Calculations on the reaction AsHC(CH3)3* → AsH* + H* + CH2C(CH3)2(g) (β-hydride elimination; the group's β H atom goes to a surface P atom that is bonded to its site) at two bonded surface atoms (In-AsHC(CH3)3 and P-H) on otherwise uncovered (110) surface of InP (1.47 nm² cell) with r²SCAN+rVV10 (remark: not checked against measurements) yield an energy change of reaction, final state = separated products of 2.09 eV, a ΔE_rxn (adsorbed products, before desorption) of 1.66 eV and an E_des of the gaseous product of 0.42 eV.

With RPBE//r²SCAN+rVV10, we obtain for the reaction 1/2 I2(g) → I(surface) on initially bare Au(100), after adsorbing 8.9 I per nm² (1.34 nm² cell) (remark: r2SCAN+rVV10 missed its lab check; a rebuilt layer, which a real surface needn't reach) an average reaction energy from zero to this coverage of -0.34 eV and an average reaction energy from 5.9 per nm² to this coverage of 0.09 eV.

With PBE0-D3(BJ)//ωB97X-D3(BJ), we obtain for the gas-phase ligand-exchange reaction MoO2(CH3)Cl + Al(CH3)3 → MoO2(CH3)2 + Al(CH3)2Cl (remark: not checked against measurements) an enthalpy change of the reaction at 298 K of -31.6 kJ/mol.

With ωB97M-V with measured sublimation enthalpies, we obtain for W deposition via WF6(g) + 3/4 Si2H6(g) → W(s) + 3/2 SiF4(g) + 9/4 H2(g) (remark: this method missed its lab check) an enthalpy of reaction at 298 K of -6.42 eV.

Calculations on an O atom (bonded to 3 In; 2.80 Å from the defect) at interstitial H (charge -1; as a hydroxyl; nearest metals In at 2.6 Å, In at 2.7 Å, In at 2.7 Å, In at 2.9 Å and In at 3.5 Å) in am-In2O3 with LAK on r²SCAN geometries (remark: such values missed their lab check; a learned potential made the glass; it may ionize in a larger cell; metals trap two of the electrons, and in HSE06 such forms are almost never as stable as charge +1; includes a lasting rearrangement of the glass) yield a ¹⁷O C_Q of -4.07 MHz.

With hybrid DFT (HSE06), we obtain for B_i in GaP (gallium monophosphide) a distance between B and its nearest neighbor P in the +3 charge state of 1.93 Å, a distance between B and its nearest neighbor P in the +1 charge state of 1.86 Å and a distance between B and its nearest neighbor P in the -1 charge state of 1.91 Å.

With RPBE on rescaled r²SCAN geometries, we obtain for C_i in TiB2 (titanium diboride) (space group P6/mmm) (under 1 bar each of CH4 and H2, if no compound forms) (remark: not checked against measurements) a log10 of the carbon solubility (atoms per host atom) at 100 °C of -89.1, a log10 of the carbon solubility (atoms per host atom) at 400 °C of -46.8 and a log10 of the carbon solubility (atoms per host atom) at 800 °C of -27.0.

With PBEsol + Kubo-Greenwood, we obtain for a random distribution of interstitial oxygen in CoAl (cobalt monoaluminide) (space group Pm-3m) (6.1 per 100 lattice sites, begun with parallel moments, atoms at rest, averaged over directions) (remark: not checked against measurements; the interstitials may not be on their most stable site; another site could change it twofold or more; not fully relaxed) a single-spin-channel residual resistivity ρ0 (spin parallel to the initial magnetisation) of 330 micro-ohm cm and a spin-down residual resistivity (spin antiparallel to the initial moments) of 340 micro-ohm cm.

With r²SCAN+rVV10, we obtain for the band of the rock of CH3 bonded to C (2 modes per cell) at the reacting site after the step O-H* + SiMe3(NEt2) → O-SiMe2(NEt2)* + CH4 on amorphous SiO2 with 4.1 OH/nm² (1.5 nm² cell) (remark: such values missed their lab check in r2SCAN+rVV10; one small patch, and a learned potential made the glass; the product may have lower forms) a ν̃_harm of the band's lowest-wavenumber component of 1104 1/cm and a highest harmonic frequency in the band of 1113 1/cm.

With r²SCAN+rVV10, we obtain for Al- and H-doped o-ZrO2 (Pca2₁), Al on 6.25% of cation sites and H on 3.12% of anion sites (stress-free, one quasi-random Zr30Al2O62H2 cell, uniform polarization reversal through the tetragonal structure) (remark: this method missed its lab check; real films switch at far lower fields) an intrinsic coercive field from the maximum slope of the switching path, forward of 9.1 MV/cm and an intrinsic Ec from the steepest slope of the path (backward) of 5.5 MV/cm.

With r²SCAN+rVV10, we obtain for initially clean m-ZrO2(001) with 5.6 HF/nm² adsorbed (rearranged structure) (1.07 nm² cell) (remark: a rebuilt layer, which a real surface needn't reach; from a provisional projection) a ⟨ICOHP⟩ of F–Zr bonds, added F bound to 2 Zr of -3.49 eV and a mean F-Zr bond order (ICOBI) for added F bonded to 2 Zr of 0.38.

With LAK on r²SCAN geometries, we obtain for an O atom (bonded to 2 In and 1 Ga at 1.94 to 2.09 Å) in In-Ga-Zn oxide (amorphous, 1:2:1 metal atomic ratio) (defect-free, quenched sample 5) (remark: such values missed their lab check; a learned potential made the glass) a ¹⁷O C_Q of 5.24 MHz.

With DFT (r2SCAN), we obtain for GaSb (gallium(III) antimonide) (space group F-43m) (in tension along [110], other stresses relaxed) a transverse strain along [001] at 15% tensile strain of -7.1 %, a transverse strain along [001] at 17.5% tensile strain of -8.5 %, a transverse strain along [001] at 20% tensile strain of -10.3 %, a transverse strain along [001] at 20.6% tensile strain of -11.0 %, a transverse strain along [001] at 21.2% tensile strain of -11.6 % and a transverse strain along [001] at 22.5% tensile strain of -12.9 %.

With r²SCAN+rVV10, we obtain for one Xe atom in SiBCN glass (H atomic fraction 8%, model stoichiometry Si28B24N54C8H10) (at one cell's bottleneck, in a ring of 5 Si, 2 B, 2 C and 5 N atoms, centred 1.78 Å from the nearest atom of the undisturbed glass, closest contact Xe to B 2.46 Å, at the transition state) (remark: the glass is a bond-switching model) a highest harmonic normal-mode frequency of the gas species with the glass network fixed of 190 1/cm and a harmonic vibrational frequency of the guest's 2nd highest mode with the glass atoms frozen of 90 1/cm.

Calculations on the reactant complex of the gas-phase reaction Ru(cyclo[CHCHCHCHN])(EtCp) + SiF(OSiH3)3 → Ru(cyclo[CHCHCHCHN])F + Si(OSiH3)3(cyclo[C(CH2CH3)CHCHCHCH]) (singlet; second reactant: a molecular model of a fluoride; surface modeled: silica) with ωB97X-D3(BJ) yield a d(Ru–C) for the bond broken by the reaction of 2.15 Å, a Mayer bond order for the ruthenium–carbon bond that undergoes cleavage in the reaction of 2.55, a d(Si–F) for the bond broken by the reaction of 1.59 Å, a Mayer bond order for the silicon–fluorine bond that undergoes cleavage in the reaction of 1.13, a Ru-F internuclear distance for the bond formed in going from reactants to products of 4.30 Å and a Mayer bond order of the Ru–F bond formed in the reaction of 0.00.

With rev-vdW-DF2, we obtain for the AlF3/Rh(100) adsorption system (remark: this method missed its lab check on binding energies) a Gibbs adsorption energy within the harmonic approximation at 200 °C and 10 Pa of -0.16 eV, a Gibbs adsorption energy within the harmonic approximation at 300 °C and 10 Pa of 0.07 eV and a Gibbs adsorption energy within the harmonic approximation at 400 °C and 10 Pa of 0.30 eV.

With RPBE//rev-vdW-DF2, we obtain for AlH(CH3)2 adsorbed on Al/Ni-terminated NiAl(110) precovered with 1.2 iPr-dad per nm² (1.64 nm² cell, iPr-dad: 1,4-diisopropyl-1,4-diazabutadiene) (remark: the same calculation in rev-vdW-DF2 missed its lab check on clean surfaces; the clean surface's cell may differ in width) an E_ads − E_ads(clean surface), positive if weaker of 0.31 eV.

With B3LYP-D4/C-PCM, we obtain for the first saddle point on the aqueous path for Si-N bond cleavage in Si(NH2)F2-NHSiH3, a cluster model of silicon nitride, by OH⁻ with N(CH3)4⁺ (3 further explicit waters, etchant at 1 mol/L, its parts already together, associative path; at this point: Si-O forms and H transfer) (remark: the vibrations don't confirm a saddle) a silicon–nitrogen separation along the bond to the leaving group of 1.691 Å, a modulus of the imaginary frequency ωi of 28 1/cm, a bond-forming Si–O distance of 2.904 Å and an angle of the bond being formed to the leaving-group bond of 80 degrees.

Calculations on the etch step (*N)(*O)2Si(OH) + H2O(g) + H2O(g) → (*O)2Si(OH)2 + *NH + H2O(g) (H2O breaking the Si-N back bond, with a second H2O as the proton's relay) on amorphous Si2N2O surface bearing 1.7 NH2 groups, 3.4 OH groups and 3.4 NH groups per square nanometer (at the Si that starts bonded to O at 1.62, O at 1.63, O at 1.63 and N at 1.71 Å, whose 1.71 Å bond breaks, 1.18 nm² cell) with r²SCAN+rVV10 (remark: this method missed its lab check on barriers; a higher saddle may lie on the way; a lower path may exist; its edge-sharing tetrahedra may be unusually reactive; one patch of a glass that a learned potential made; one site of one small amorphous model; the surface is metastable, as it has a lower form) yield a forward barrier from the adsorbed state of 1.90 eV, a transition-state energy minus the sum of the isolated reactant energies of 0.29 eV and a reverse activation barrier with respect to the adsorbed final state of 1.31 eV.

Calculations on C11b WSi2 with Ag substituted on W sites at the (112)[1-10] symmetric tilt grain boundary (most stable site, one solute atom per 0.82 nm²) with DFT (r2SCAN) yield a minimum Ag-Si distance from the solute of 2.59 Å, a minimum Ag-W distance from the solute of 3.40 Å and a Voronoi volume of the Ag solute of 17.0 Å³.

With r²SCAN-D4//ωB97X-D3(BJ), we obtain for the gas-phase ligand exchange HfH3I + SiH4 → HfH4 + SiH3I (remark: not checked against measurements) an enthalpy change of the reaction at 298 K of 131.6 kJ/mol.

With r²SCAN+rVV10, we obtain for polar orthorhombic (Pca21) ZrO2 with Al on 12.5% of the cation sites and compensating vacancies on 3.12% of the O sites ((001) film at +2% biaxial strain, one quasi-random Zr28Al4O62 cell) (remark: the polar phase is strongly distorted; a more distorted form of the stress-free polar phase is lower) a mean atomic charge of Al from Bader analysis of 2.58 e, a mean atomic charge of Zr from Bader analysis of 2.68 e and a mean atomic charge of O from Bader analysis of -1.38 e.

With optB88-vdW//rev-vdW-DF2, we obtain for the reaction Rh(CH2CHCH2)(CH2CHCH)* → Rh(CH2CHCH2)* + CH2CHCH* on the Al/Rh termination of RhAl(110) precovered by I at 3.0 per nm² (1.01 nm² cell) (remark: the same calculation in rev-vdW-DF2 missed its lab check on clean surfaces' barriers; the barrier may be too high, as the path starts above the reactants' lowest state; the saddle has no imaginary mode on a rigid slab; the barrier may be too low, as DFT didn't follow the whole path) an activation barrier relative to the adsorbed reactant of 1.43 eV and an activation energy of the reverse reaction from the separately adsorbed products of 1.24 eV.

With RPBE//rev-vdW-DF2, we obtain for the reaction Ru(dmpd)2* → Ru(dmpd)* + dmpd* on Ru(0001) precovered with 3.8 NH per nm² (1.59 nm² cell, dmpd: 2,4-dimethylpentadienyl) (remark: the path may rise further; only an estimate, as no saddle converged; the reactant is unbound in this method, so this means little) an activation barrier relative to the adsorbed reactant of 0.72 eV.